First-principles data

We ran r²SCAN+rVV10 on a fluorite-type NbH2(111) slab and found that its work function Φ is 4.3 eV.

When a SrNi2Ge2(103) slab (I4/mmm) (NM calculation) is calculated with GGA-PBE, the work function Φ is 3.6 eV.

When a Li2Ti4Os2Rh3(001) slab (I4/mmm) is calculated with r²SCAN+rVV10, the work function Φ is 3.0 eV.

When the (10-13) surface of AcPdGe (P63/mmc) is calculated with r²SCAN, the work function Φ is 3.2 eV.

When a La3SbAs2(001) slab (P4/nmm) is calculated with r²SCAN+rVV10, the work function Φ is 4.2 eV.

When the (10-12) surface of Au5Ga (P63/mcm) is calculated with r²SCAN, the work function Φ is 4.9 eV.

We ran r²SCAN on the (101) surface of BaNiGe (Pnma) (no spin) and found that its work function Φ is 2.2 eV.

We ran r²SCAN on a LaIr3B2(20-1) slab (C2/m) and found that its work function Φ is 3.9 eV.

When a Ba2AuAl(101) slab (P2_1/m) is calculated with r²SCAN, the work function Φ is 2.4 eV.

We ran GGA-PBE on a B19 Mg0.5Cd0.5(001) slab and found that its work function Φ is 3.9 eV.

We ran r²SCAN+rVV10 on a ThCr2Si2-type BaPd2As2(103) slab and found that its work function Φ is 3.5 eV.

When a SrPtBe(201) slab (P2_13) is calculated with r²SCAN+rVV10, the work function Φ is 3.3 eV.

We ran r²SCAN on an AuCd-type MoIr(001) slab and found that its work function Φ is 5.0 eV.

When a MgPdBi(110) slab (F-43m) is calculated with r²SCAN+rVV10, the work function Φ is 4.4 eV.

When the (001) surface of Cs2LiPt3Ga4 (I4/mmm) is calculated with GGA-PBE, the work function Φ is 1.5 eV.

When a Pt2Cu(001) slab (I4/mmm) is calculated with GGA-PBE, the work function Φ is 5.7 eV.

When an Au(211) slab is calculated with r²SCAN, the work function Φ is 5.1 eV. Experiment gives Au (Fm-3m) a work function of 5.1 eV (photoelectric).

We ran r²SCAN on a ZrGa2Al(114) slab (I4/mmm) and found that its work function Φ is 4.2 eV.

When an Ag3Te2(103) slab (P4/nmm) is calculated with r²SCAN, the work function Φ is 5.2 eV.

We ran r²SCAN on the (001) surface of Zr3Te (I-4) and found that its work function Φ is 3.2 eV.

When the (11-20) surface of KAuGe (P63/mmc) is calculated with GGA-PBE, the work function Φ is 2.9 eV.

When the (100) surface of WB3 (C2/m) is calculated with r²SCAN, the work function Φ is 5.3 eV.

When the (101) surface of SrNi2B2C (I4/mmm) (no spin) is calculated with r²SCAN, the work function Φ is 1.9 eV.

We ran r²SCAN on a CaMgSi(102) slab (Pnma) and found that its work function Φ is 3.0 eV.

We ran r²SCAN on a CsCl-type LaS(110) slab and found that its work function Φ is 1.8 eV. Measurements on LaS (phase not stated) find a work function of 3.73 eV (1500 K, thermionic emission).

When a TaMnFeSi(110) slab (F-43m) (NM calculation) is calculated with r²SCAN, the work function Φ is 4.5 eV.

We ran r²SCAN on an AcThB2C2(011) slab (P-1) and found that its work function Φ is 2.4 eV.

We ran r²SCAN on a LaIrSi2(061) slab (Cmcm) and found that its work function Φ is 3.7 eV.

We ran r²SCAN on a LiLa2Rh2(100) slab (P4/mbm) (differently terminated) and found that its work function Φ is 2.5 eV.

We ran r²SCAN+rVV10 on a BaSi2(10-11) slab (P6/mmm) and found that its work function Φ is 3.1 eV.

When a bct Pa(001) slab is calculated with r²SCAN, the work function Φ is 3.2 eV.

We ran r²SCAN on an orthorhombic Ni2Ge(100) slab (NM calculation) and found that its work function Φ is 4.8 eV.